Simulation summary

We ran LDA on a film with its surfaces parallel to the (11-20) planes of Ba1 Cu2 Rh1 (about 8 Å thick (on the ordered crystal's own axes), with Pd for the outermost Cu) and found that its density of states within about 0.2 eV of the Fermi level is 0.864 states/eV per atom.